{"formula": "Hf2CrAg", "sg": "P4/mmm", "xc": "DFT-r2SCAN", "formation energy [eV atom⁻¹]": 0.09}
{"formula": "rhombohedral Ga3AlPSb3", "sg": "R3m", "xc": "r2SCAN+D3(BJ)", "remark": "doubtful: it includes the strain energy of another functional's geometry", "formation energy [eV atom⁻¹]": -0.23}
{"formula": "trigonal Ni2Cu2In5Bi", "sg": "P3m1", "xc": "DFT-r2SCAN", "formation energy [eV atom⁻¹]": -0.02}
{"formula": "PdAu2Sn4", "sg": "R-3m", "xc": "DFT-r2SCAN", "formation energy [eV atom⁻¹]": -0.19}
{"formula": "monoclinic Hf4TiSSe9", "sg": "Cm", "xc": "optB88-vdW", "remark": "doubtful: it includes the strain energy of another functional's geometry", "formation energy [eV atom⁻¹]": -1.42}
{"formula": "orthorhombic SnH3Br", "sg": "Cmc21", "xc": "PBEsol+D3(BJ)", "formation energy [eV atom⁻¹]": -0.23}
{"formula": "tetragonal ScSb2O4Cl", "sg": "P4/mmm", "xc": "DFT-r2SCAN", "formation energy [eV atom⁻¹]": -2.19}
{"formula": "tetragonal Mg5Sc3", "sg": "I4/mmm", "xc": "DFT-HSE06", "formation energy [eV atom⁻¹]": -0.03}
{"formula": "cubic AuSbAs", "sg": "P213", "xc": "DFT-r2SCAN", "formation energy [eV atom⁻¹]": -0.03}
{"formula": "tetragonal ScIrPdB2", "sg": "I-4m2", "xc": "r2SCAN+rVV10", "formation energy [eV atom⁻¹]": -0.62}
{"formula": "tetragonal K2TlScCl6", "sg": "P4/mmm", "xc": "DFT-r2SCAN", "formation energy [eV atom⁻¹]": -1.90}
{"formula": "monoclinic ZrNbPd2Si4", "sg": "Pm", "xc": "DFT-PBEsol", "formation energy [eV atom⁻¹]": -0.53}
{"formula": "inverse Heusler Mn2CoAl", "sg": "F-43m", "xc": "RPA@PBEsol", "remark": "doubtful: it includes the strain energy of another functional's geometry", "formation energy [eV atom⁻¹]": -0.26}
{"formula": "hexagonal V3GeN2", "sg": "P63/mmc", "xc": "SOGGA11", "formation energy [eV atom⁻¹]": -0.90}
{"formula": "tetragonal LiIn2AsS2", "sg": "I-4m2", "xc": "DFT-r2SCAN", "formation energy [eV atom⁻¹]": -0.87}
{"formula": "triclinic C10H2F4O2Se", "sg": "P-1", "xc": "rVV10", "formation energy [eV atom⁻¹]": -0.46}
{"formula": "triclinic BeK2SiTeSe3", "sg": "P1", "xc": "DFT-PBEsol", "formation energy [eV atom⁻¹]": -0.79}
{"formula": "SrCa2YTe4", "sg": "P2/m", "xc": "DFT-HSE06", "formation energy [eV atom⁻¹]": -1.76}
{"formula": "tetragonal ordered TiTa0.5Nb2.5", "sg": "P42/mmc", "xc": "PET-MAD-S 1.6 (machine-learned potential)", "formation energy [eV atom⁻¹]": 0.03}
{"formula": "orthorhombic MgIr2C6", "sg": "Cmmm", "xc": "DFT (LDA)", "remark": "doubtful: it includes the strain energy of another functional's geometry", "formation energy [eV atom⁻¹]": 2.10}
{"formula": "monoclinic PbCd2ZnSe4", "sg": "Pm", "xc": "SevenNet-l3i5 (machine-learned potential)", "formation energy [eV atom⁻¹]": -0.57}
{"formula": "orthorhombic YTaN2O", "sg": "Pmc21", "xc": "r2SCAN+rVV10", "remark": "doubtful: it includes the strain energy of another functional's geometry", "formation energy [eV atom⁻¹]": -2.30}
{"formula": "cubic RuCoPtAl", "sg": "F-43m", "xc": "RPA@PBEsol", "remark": "doubtful: it includes the strain energy of another functional's geometry", "formation energy [eV atom⁻¹]": -0.13}
{"formula": "Zr2Rh2GaAl", "sg": "P-6m2", "xc": "LAK", "remark": "doubtful: it includes the strain energy of another functional's geometry", "formation energy [eV atom⁻¹]": -0.78}
{"formula": "tetragonal Ba2Cu4In3Ga", "sg": "P-4m2", "xc": "DFT-PBEsol", "formation energy [eV atom⁻¹]": -0.18}
{"formula": "tetragonal TaIrGe", "sg": "P-42m", "xc": "DFT-r2SCAN", "formation energy [eV atom⁻¹]": -0.45}
{"formula": "trigonal Ta2Sn3Te10", "sg": "P-3m1", "xc": "DFT-HSE06", "remark": "doubtful: it includes the strain energy of another functional's geometry", "formation energy [eV atom⁻¹]": -0.18}
{"formula": "orthorhombic BeZn3SeTe3", "sg": "Amm2", "xc": "DFT-PBEsol", "formation energy [eV atom⁻¹]": -0.44}
{"formula": "trigonal HfNb3Si2C6", "sg": "P3m1", "xc": "PET-MAD-S 1.6 (machine-learned potential)", "formation energy [eV atom⁻¹]": -0.09}
{"formula": "orthorhombic Ti3In", "sg": "Cmcm", "xc": "DFT-PBEsol", "formation energy [eV atom⁻¹]": -0.17}
{"formula": "tetragonal NpTe2", "sg": "P4/nmm", "xc": "DFT-r2SCAN", "formation energy [eV atom⁻¹]": -1.21}
{"formula": "FePt5", "sg": "Cmmm", "case": "spins ferromagnetic", "xc": "N12", "remark": "doubtful: it includes the strain energy of another functional's geometry", "formation energy [eV atom⁻¹]": -0.12}